Formula; Space group; System; Functional; Remark; net unpaired spin on all oxygen atoms combined [electrons]; net unpaired spin on all rhodium atoms combined [electrons]; net unpaired spin on all strontium atoms combined [electrons]; net unpaired spin on all titanium atoms combined [electrons]
tetragonal strontium titanate; #140; titanium-site rhodium, +1 charge state, S = 1, near-C1 symmetry; PBEsol on HSE06 geometries; some of the distortion may be the host's own; 1.01; 0.96; 0.02; 0.00